Q: What does r2SCAN give for interstitial N in Zr3Al3C (Fd-3m)?
A: The binding energy of one added N atom is 3.32 eV, the volume that one added N atom takes up is 0.7 Å³ and the change of the cell's net moment with one N atom added is 0.00 μB.

Q: What does r2SCAN give for the (213̄0) surface of hexagonal Bi₂FeY₆ (P6̄2m)?
A: The surface energy is 0.90 J/m2.

Task: estimate the PBEsol result for orthorhombic Ti₃AsN (Cmcm).
Answer: shear modulus 107 GPa and Young's modulus 269 GPa

Q: What does r2SCAN give for interstitial P in Cs2K2TeO5 (P42/mnm) (remark: with the framework broken)?
A: The binding energy of one added P atom is 2.91 eV.

Q: What does HSEsol give for triclinic Al₁₆Ag₁₅NaTe₈Se₂₄ (P1)?
A: The formation energy is -0.69 eV/atom.

Q: What does HSE06 give for monoclinic GaBeCuTe₃ (Cm)?
A: The calculated band gap is 1.17 eV.

Q: What does r2SCAN give for tetragonal Ca₂SrLi (P4mm)?
A: The mean energy of a set of vacancies is 0.88 eV.

Q: What does r2SCAN give for trigonal VSr₂Cl₆ (P321)?
A: The volume is 28.8 Å³/atom.